Calculated properties

According to an optimally tuned hybrid with spin-orbit coupling, KSbSe2 [P-1, triclinic] (geometry optimized at the r²SCAN+rVV10 level) has a computed smallest valence-to-conduction band separation at the same k-point of 2.43 eV.

According to r2SCAN+D4, matlockite-type barium fluorochloride [P4/nmm, tetragonal] has a computed smallest valence-to-conduction band separation at the same k-point of 5.94 eV.